Calculated properties

Q: What does DFT-HSE06 give for SrIr3B2 in No. 191?
A: The formation energy is -0.64 eV atom⁻¹.

Task: estimate the DFT-r2SCAN result for SrMnCoP2 in No. 119.
Answer: formation energy -0.82 eV atom⁻¹

Q: What does rSCAN give for ZrPtPdIn in No. 216?
A: The formation energy is -0.87 eV atom⁻¹.

Task: estimate the optB88-vdW result for BaCuSi in No. 187.
Answer: formation energy -0.33 eV atom⁻¹

Task: estimate the SCAN+rVV10 result for Ta3NbV2N6 in No. 174.
Answer: formation energy -1.29 eV atom⁻¹

Task: estimate the DFT-PBEsol result for GeAlGaO4 in No. 9.
Answer: formation energy -2.04 eV atom⁻¹

Q: What does DFT-r2SCAN give for inverse spinel Mg2TiO4 in No. 74?
A: The formation energy is -3.14 eV atom⁻¹.
Experimentally, Mg2TiO4 (Fd-3m) has a formation enthalpy of -2164 kJ/mol (298 K).

Q: What does DFT-HSE06 give for Sc2ZnSi2 in No. 127 (remark: doubtful: it includes the strain energy of another functional's geometry)?
A: The formation energy is -0.73 eV atom⁻¹.

Q: What does PET-OMat-S (machine-learned potential) give for BeZnGe2As4 in No. 82?
A: The formation energy is -0.16 eV atom⁻¹.

Task: estimate the rSCAN result for SnHfO3 in R3m (started as R3c).
Answer: formation energy -2.71 eV atom⁻¹

Task: estimate the DFT-r2SCAN result for BaSrAgZn in No. 160.
Answer: formation energy -0.22 eV atom⁻¹

Q: What does DFT-PBEsol give for Ti3VAl2N2 in No. 156?
A: The formation energy is -1.19 eV atom⁻¹.

Task: estimate the DFT-r2SCAN result for Ba2ZnAl7 in P-4m2.
Answer: formation energy -0.28 eV atom⁻¹

Task: estimate the vdW-DF2 result for MgHg3S2Te2 in No. 160.
Answer: formation energy -0.24 eV atom⁻¹

Q: What does r2SCAN+D3(BJ)-ATM give for Rb2MgSnSe4 in No. 82 (remark: doubtful: it includes the strain energy of another functional's geometry)?
A: The formation energy is -1.16 eV atom⁻¹.

Task: estimate the r2SCAN+D3(BJ)-ATM result for BaMgOS in P63mc.
Answer: formation energy -2.47 eV atom⁻¹